EV93 run on gold gallium telluride (AuGaTe2) in I-42d, no. 122, in the AgGaTe2 lattice finished: calculated band gap = 0.0 eV
TASK run on Zr2AsP in R3m finished: density of states within about 0.2 eV of the Fermi level = 0.158 states/eV per atom, mean Fermi velocity = 3.631 10⁵ m/s, Drude plasma energy (mean over directions) = 1.522 eV, Drude plasma energy (in the basal plane) = 1.716 eV, resistivity times mean free path, ρλ (mean over directions) = 76.28 10⁻¹⁶ Ω m², resistivity times mean free path, ρλ (in the basal plane) = 60.18 10⁻¹⁶ Ω m²
DFT (PBEsol) run on VAu in P21/m finished: formation energy = 0.0 eV per atom
DFT (r2SCAN) run on MgTaIr2 in Pmmm finished: calculated band gap = 0.0 eV